First-principles data

compound; symmetry; functional; Bader partial charge averaged over La sites [e]; Bader partial charge averaged over Ag sites [e]; Bader partial charge averaged over Ga sites [e]; Bader partial charge averaged over Al sites [e]
La2Ag3Ga4Al; P-4m2, tetragonal; r²SCAN; 1.54; -0.77; -0.41; 0.86